Calculations on LiGe2N3 (110) (space group Cmc2_1, no. 36) (terminated by LiGeN over N, from the bulk band edges) with r2SCAN meta-GGA yield an ionization potential of 6.0 eV.
With r²SCAN+rVV10, we obtain for BaIr (space group R-3m, no. 166) a size of the spin moment per iridium atom with spin-orbit interaction included of 0.48 Bohr magnetons and a net μ_spin (SOC) of 0.83 μB per formula unit.
With r2SCAN meta-GGA, we obtain for Pd2ZrIn (100) (space group Fm-3m, no. 225) (terminated by half a layer of Pd over ZrIn) a direction-averaged surface stress (tensile positive) of 1.9 N/m.
Calculations on substitutional Mg on the Ga site (MgGa) in Sr2GaSbO6 (space group I4/m, no. 87) with r²SCAN with HSE06 band edges (remark: further charges may be stable) yield a free-to-bound emission linewidth at 300 K (electron capture in charge state 0) of 0.58 eV.
With HSE06 hybrid DFT, we obtain for the B-C pair (B_C–C_i) in C (space group Fd-3m, no. 227) a spin magnetic moment in the +1 charge state of 0 Bohr magnetons, a spin magnetic moment in the 0 charge state of 1 Bohr magnetons and a spin magnetic moment in the -2 charge state of 1 Bohr magnetons.
Calculations on Chevrel-phase TbMo6S8 (01-12) (terminated by S over half a layer of S and Mo) with r2SCAN meta-GGA yield a work function φ of 5.2 eV.
Calculations on substitutional Gd on the Zn site (GdZn) in Ruddlesden-Popper K3Zn2F7 with DD-RSH-CAM (remark: further charges may be stable; 4f levels left out) yield a charge-state transition level (+/0) referenced to the VBM of 9.58 eV and a charge-state transition level (+/0) under the CBM of 1.67 eV.
Calculations on In on Si's site in Si2ON2 (space group Cmc21) with HSE06 hybrid DFT (remark: further charges may be stable) yield a charge-state transition level (+/0) referenced to the VBM of 0.07 eV, a charge-state transition level (+/0) under the CBM of 6.52 eV, a charge-state transition level (0/−) referenced to the VBM of 0.82 eV and a charge-state transition level (0/−) under the CBM of 5.77 eV.
Calculations on Tl4S3 (110) (space group P2_1/c, no. 14) (terminated by 3 Tl over TlS2, from the bulk band edges) with r²SCAN+rVV10 yield an ionization potential of 4.7 eV.
Calculations on Li4Si2H (001) (space group Cmmm, no. 65) (terminated by LiSi2 over Li3H and, on the other side, terminated by Li3H over LiSi2) with r2SCAN meta-GGA yield a mean surface energy γ of 0.84 J m-2 and a mean surface stress (fxx + fyy)/2 (tension positive) of 0.2 N/m.
With HSE06 hybrid DFT, we obtain for the (210) surface of Sr2NF (space group Fd-3m) (ending in N (out of Sr2N2F2) over Sr, Sr2NF2 (out of Sr2N2F2) and Sr, from the bulk band edges) an ionization potential of 3.4 eV.
Calculations on O vacancy in MgBeO2 (space group Pna21) (site 4a at 0.11 0.15 0.43, in the growth that favours it most) with r²SCAN with HSE06 band edges (remark: further charges may be stable) yield a formation energy for EF in the middle of the band gap of 0.45 eV.
Calculations on a Zn antisite on the S site (ZnS) in 8H-ZnS (site 2b at 1/3 2/3 0.22) with r²SCAN with HSE06 band edges yield a ZPL (h⁺ capture at q = +1) of 1.70 eV, a relaxation energy for hole capture in charge state +1 of 0.56 eV, an average phonon energy ⟨ħω⟩ for hole trapping at a defect of charge +1 of 25 meV, a lower bound on the HR factor for hole capture at charge +1 of 22.0, a classical barrier ΔEb for non-radiative hole capture in the +1 charge state of 0.59 eV and a peak photon energy emitted if hole capture by the +1 charge state is radiative of 1.14 eV.
With r2SCAN meta-GGA, we obtain for Ba2CaUO6 (010) (space group P2_1/c, no. 14) (terminated by O over O and Ba2CaUO2, from the bulk band edges) a CBM depth below vacuum of 3.4 eV.
With r²SCAN+rVV10 with HSE06 band edges, we obtain for H in an interstitial position (H_i) in AuAlSe2 (space group Ibam, no. 72) (remark: further charges may be stable) a charge-state transition level (+/−) referenced to the VBM of 0.91 eV and a charge-state transition level (+/−) under the CBM of 1.12 eV.
With r²SCAN with HSE06 band edges, we obtain for BaIn2O4 (space group P2_1/m, no. 11) a Fermi-level limit for hole doping measured upward from the top of the valence band of 1.02 eV and an n-type doping limit below the CBM of -0.43 eV.